Crystal; Case; Method; Si–N(leaving group) Wiberg bond index; IAO charge on the central Si atom [e]; Charge of the departing N atom in the intrinsic atomic orbital basis [e]
second intermediate in the aqueous cleavage of the Si-N bond of Si(OH)3-NHSiH3 (a cluster model of silicon nitride) by water (helped by acetic acid); "3 further explicit waters, etchant at 1 mol/L, associative path; at this point: adduct"; ωB97M-V/SMD//B3LYP-D4; 0.37; 1.85; -0.94